Within PBE, Mg3Zr2Sb3 [P63/mcm] is found to have an atomic volume of 23.9 Å3/atom.